initially bare amorphous HfO2, with O replaced by 2 Cl at 0.8 per nm², recoil ejection of Cl from the surface, kick along the outward normal to the Cl atom, which has 2 Cl-Hf bonds to the surface and lies 0.44 Å below the highest atom, 1.19 nm² cell at 0 K, one trajectory after a recoil of 7.342 eV
functional: r²SCAN molecular dynamics
remark: the fragment may still share charge with the slab where its flight was stopped; a learned potential made the glass
rise of the Cl (at 8.53 fs): 0.53 Å
rise of the Cl (at 17.82 fs): 1.07 Å
rise of the Cl (at 26.27 fs): 1.51 Å
rise of the Cl (at 37.38 fs): 2.04 Å
rise of the Cl (at 49.59 fs): 2.56 Å
rise of the Cl (at 62.9 fs): 3.08 Å